Simulation summary

ReMnBr$_6$ [P$\bar{3}$1m, No. 162]; r2SCAN+U+rVV10; magnetization M: 0.00 Bohr magnetons per atom
LiBeF3 [Pnma]; r2SCAN0; magnetization M: 0.00 Bohr magnetons per atom
Mo$_4$GaSe$_8$ [Imm2, No. 44]; DFT (PBE); magnetization M: 0.08 Bohr magnetons per atom
ScPd$_2$LiTe$_2$ [P$\bar{4}$m2, No. 115]; r2SCAN meta-GGA; magnetization M: 0.00 Bohr magnetons per atom
Be$_2$Li$_{10}$O$_7$ [C2, No. 5]; DFT (PBE); magnetization M: 0.00 Bohr magnetons per atom
LuKSe$_2$ [R$\bar{3}$m, No. 166]; r2SCAN meta-GGA; magnetization M: 0.00 Bohr magnetons per atom
Li3CrS2 [F-43m]; r2SCAN meta-GGA; magnetization M: 0.00 Bohr magnetons per atom
Sr2ZnWO6 [I4/m]; r2SCANh; magnetization M: 0.00 Bohr magnetons per atom
LiO$_3$ [Cmcm, No. 63]; r2SCAN meta-GGA; magnetization M: 0.00 Bohr magnetons per atom
La2Sc3Ta4N11 [C2/m]; DFT (PBE); magnetization M: 0.00 Bohr magnetons per atom
AuPdCs$_3$O$_4$ [P1, No. 1]; r2SCAN+rVV10; magnetization M: 0.00 Bohr magnetons per atom
SrNiCo2O6 [P-1]; r2SCAN+U; magnetization M: 0.00 Bohr magnetons per atom
δ3-MoN; DFT (PBE); magnetization M: 0.00 Bohr magnetons per atom
LiVF3 [Fddd]; r2SCAN+rVV10; magnetization M: 0.00 Bohr magnetons per atom
KAgF2 [Fd-3m]; r2SCAN+rVV10; magnetization M: 0.00 Bohr magnetons per atom
C15 Rh$_2$Y; r2SCAN meta-GGA; magnetization M: 0.00 Bohr magnetons per atom